First-principles data

crystal; space group; system; theory; calculated lowest direct bandgap [eV]
SrMg₃O₄; Cmmm, no. 65; keeping the CaMg₃O₄ lattice; hybrid DFT (HSE06); 5.418